At the r²SCAN level, Hg3AuPd4 in #123 shows a modulus of rigidity of 38 GPa and a tensile modulus of 104 GPa.
According to r²SCAN, Nb4Ta4SnO21 in #13 has a modulus of rigidity of 69 GPa and a tensile modulus of 175 GPa.
According to r²SCAN, BaHfN2 in P4/nmm has a modulus of rigidity of 45 GPa and a tensile modulus of 119 GPa.
According to r2SCAN+rVV10, Sr4PdO5 in I4/m has a modulus of rigidity of 54 GPa and a tensile modulus of 139 GPa.
At the r2SCAN+rVV10 level, CsAc3SbAsTe2 in P2/m shows a modulus of rigidity of 22 GPa and a tensile modulus of 56 GPa.
At the r²SCAN level, Al2Ga3Sc in #123 shows a modulus of rigidity of 18 GPa and a tensile modulus of 50 GPa.
At the r²SCAN level, Mg4AgPb3 in P4/mmm shows a modulus of rigidity of 11 GPa and a tensile modulus of 30 GPa.
At the r²SCAN level, KNa3GeNb2TeO12 in #12 shows a modulus of rigidity of 79 GPa and a tensile modulus of 196 GPa.
According to r²SCAN, CrTb8Te13Cl in #36 has a modulus of rigidity of 32 GPa and a tensile modulus of 82 GPa.
According to r2SCAN+rVV10, ZrMo2O8 (zirconium molybdate) in #5 has a modulus of rigidity of 50 GPa and a tensile modulus of 123 GPa.
According to r²SCAN, Ta3CuSr4O12 in #14 has a modulus of rigidity of 70 GPa and a tensile modulus of 183 GPa.
At the r²SCAN level, Al5Ge in Cmmm shows a modulus of rigidity of 23 GPa and a tensile modulus of 62 GPa.
According to r2SCAN+D4, GeTe2 in P21/c has a modulus of rigidity of 8 GPa and a tensile modulus of 20 GPa.
At the r²SCAN level, Ti5BSb3 in P63/mcm shows a modulus of rigidity of 84 GPa and a tensile modulus of 207 GPa.
At the r²SCAN level, CaLi4O in #139 shows a modulus of rigidity of 14 GPa and a tensile modulus of 34 GPa.
At the r²SCAN level, Ru5TiHf3Y in #160 shows a modulus of rigidity of 90 GPa and a tensile modulus of 234 GPa.
At the r²SCAN level, NbS2Br2 in C2/m shows a modulus of rigidity of 11 GPa and a tensile modulus of 26 GPa.
At the r²SCAN level, Ti8C3N4 in #212 shows a modulus of rigidity of 168 GPa and a tensile modulus of 408 GPa.
At the r²SCAN level, Fe4W3V9Sb2 in #44 shows a modulus of rigidity of 70 GPa and a tensile modulus of 180 GPa.
At the r²SCAN level, CoNi2O6 in #58 shows a modulus of rigidity of 131 GPa and a tensile modulus of 331 GPa.
At the r2SCAN+rVV10 level, perovskite CsCaH3 in Pm-3m shows a modulus of rigidity of 22 GPa and a tensile modulus of 51 GPa.
At the GGA-PBEsol level, AlSc3 in #194 shows a modulus of rigidity of 45 GPa and a tensile modulus of 110 GPa.
According to GGA-PBEsol, WTa7Si16 in #152 has a modulus of rigidity of 153 GPa and a tensile modulus of 366 GPa.
According to r2SCAN+rVV10, CuNa2SbTe3 in #198 has a modulus of rigidity of 10 GPa and a tensile modulus of 26 GPa.